Q: What does DFT (PBEsol) give for Ag5CdY3Sr6 in Pmc21, No. 26 (intermediate pair)?
A: The density of states within about 0.4 eV of the Fermi level is 0.925 states/eV per atom.